Simulation summary

crystal & symmetry & case & functional & remark & result \\
\hline
TiCl$_{2}$I & Cmcm & - & LDA & doubtful: the cell's symmetry or starting geometry may have kept it from a lower structure & D(E) averaged from about 0.4 eV below to about 0.4 eV above E$_{F}$ 1.188 states/eV per atom; spin polarization P close to the Fermi level 11.86 %; maximum local spin moment 0.119 μ_B \\
intermetallic Ti$_{2}$FeRuAl$_{4}$ & P-4m2 & - & HSE & - & calculated electronic band gap 0.65 eV \\
FeNi$_{5}$P (iron nickel phosphide) & P4/mmm & ruthenium at the iron position, 1 out of 4 & PET-OMat-S (machine-learned potential) & - & energy of substitution 0.96 eV \\
Ti$_{5}$V$_{3}$C$_{2}$N$_{2}$ & Cm & (010) surface, d$_{slab}$ = 3.4 Å & HSE & - & calculated electronic band gap 0.00 eV \\
Ti$_{2}$WC$_{2}$ (titanium tungsten carbide) & R3m & niobium at the titanium position (3-fold site), 1 out of 14 & GGA-PBEsol & - & D(E) averaged from about 0.4 eV below to about 0.4 eV above E$_{F}$ 0.323 states/eV per atom \\
intermetallic ZrCu$_{4}$Al & F-43m & - & GGA-PBEsol & - & Poisson's ratio (Voigt–Reuss–Hill average) 0.353 \\
CrMoCN & P3m1 & - & GGA-PBEsol & - & E$_{f}$ -0.36 eV/atom \\
Co$_{3}$Ge$_{2}$ (cobalt germanide) & R-3m & (10-11) surface, d$_{slab}$ = 4.2 Å & GGA-PBEsol & doubtful & magnetization M 0.65 μ_B/atom \\
Cd$_{2}$Al$_{3}$InO$_{8}$ (cadmium aluminum indium oxide) & R-3m & - & MACE-MPA-0 (machine-learned potential) & - & speed of sound (shear waves, polycrystal) 3.402 km/s; elastic Debye temperature θ$_{D}$ 500.2 K \\
Ba$_{3}$Au$_{2}$Zn$_{2}$As$_{4}$ (barium gold zinc arsenide) & P-3m1 & neutral barium-site vacancy (next to 6 As and 6 Au), 33-atom supercell & optPBE-vdW & - & calculated occupied-unoccupied gap 0.000 eV \\
V2MoMn & Pmma & - & HSE & - & cell volume per atom 12.8 Å^3/atom \\
Cd$_{3}$Zn$_{2}$S$_{2}$Te$_{3}$ & Imm2 & (100) surface, d$_{slab}$ = 4.3 Å & LDA & - & valence band maximum below the vacuum level 5.29 eV \\